PBEsol run on otherwise hydrogen-covered silicon (110) face, band of the antisymmetric deformation of CH3 bonded to Si (2 modes per cell) at the reacting site after the step SiH3CH3(g) → SiH2CH3* + H* (at two bonded surface atoms (bare Si and bare Si)), 1.3 nm² supercell (remark: not checked against measurements; the product may have lower forms) finished: infrared intensity (per cell, field normal to the surface) = 0.5 km/mol
r²SCAN+rVV10 run on hydroxylated α-cristobalite SiO₂(101) (single silanols, 4.9 OH/nm²), band of the Hf-Cl stretch of Cl bonded to Hf (the higher in wavenumber of 2 such; one mode per cell) at the reacting site after the step O-HfCl3* + N2H4 → O-HfCl2(NHNH2)* + HCl (earlier: HfCl4 binds at O-H and loses Cl as HCl), 1.6 nm² supercell (remark: not checked against measurements; the product may have lower forms; less sure, as it couples to atoms that were held) finished: infrared intensity (per cell, field normal to the surface) = 14 km/mol